Simulation summary

We ran r²SCAN+D3(BJ) on montroydite (mercuric oxide) (-1.5% uniaxial strain along [100]) and found that its minimum optical phonon frequency ω_min at the Γ point (imaginary modes negative) is 35.80 cm^-1.
When the Nb-Rh-Al compound NbRh4Al5 (space group No. 123) is calculated with PET-OMAD-S (machine-learned potential), the minimum optical phonon frequency ω_min at the Γ point (imaginary modes negative) is 75.33 cm^-1.